- hBN with C on B(0,0) N(0,0) and O on N(-1,0) and Be on B(1,0) at (+0.7, +0.7)% strain: ΔSCF with r2SCAN (spin-purified singlet) zero-phonon line energy 3.221 eV